DFT results

r²SCAN+rVV10 run on H-terminated Si(110) (apart from the reaction site), band of the Si-H stretch of SiH bonded to three Si (one mode per cell) at the reacting site after the step GeH4(g) → GeH3* + H* (at two bonded surface atoms (bare Si and bare Si)), 1.3 nm² cell (remark: the product may have lower forms) finished: harmonic frequency ω = 2143 cm⁻¹, anharmonic frequency (Morse estimate) = 2063 cm⁻¹, harmonic frequency of the deuterated isotopologue (D replacing H) = 1541 cm⁻¹